formula; space group; system; method; density of states within about 0.2 eV of the Fermi level [states/eV per atom]
Ag3Ni3Sn2; Pmm2, no. 25; +1.6% uniaxial strain along [001]; LDA; 0.619